Cd$_3$Bi$_2$S$_2$Cl$_8$ (#12) by SevenNet-l3i5+D3(BJ) (machine-learned potential) → atomic volume 26 Å³ per atom
2H delafossite CuAlO$_2$ by PBEsol → CBM effective mass 0.67 m_0
WIr8 (I4/mmm) by PBEsol (remark: without LO-TO splitting) → ω$_{max}$(Γ) 203 1/cm
Co3Ga (Fm-3m) by LAK → net magnetization 1.3 μB/atom